In1 Lu1 Pt2 Sc1 in P4/mbm, no. 127, ISPIN = 1 by DFT-r2SCAN => volume 20 Å³ per atom
Ni1 O6 Os1 Sr2 in P2$_{1}$/c, no. 14 by DFT-r2SCAN => formation energy -2.1 eV per atom
Bi2 O7 Se2 Th3 in P$\bar{3}$m1, no. 164 by DFT-r2SCAN => volume 18 Å³ per atom
O6 Os1 Sc1 Sr2 in P$\bar{1}$, no. 2 by DFT-r2SCAN => density 6.59 g/cm³, energy above competing phases -100 meV/atom, cohesive energy 6.07 eV/atom